Simulation summary

TiIr intermetallic in Cmcm, no. 63
functional: DFT-r2SCAN
energy of formation: -1.0 eV/atom